{"formula": "Ti(OMe)4 adsorbed on α-cristobalite SiO2(101) with 2.4 OSiMe3 and 2.4 OH per nm²", "case": "adsorbed without dissociation, 0.61/nm²", "xc": "ωB97M-V//r2SCAN+rVV10", "remark": "not checked against measurements; one of several forms of this termination; counts from the monomer, though the vapour can be largely dimers", "adsorption energy (negative if bound) [eV]": -1.01}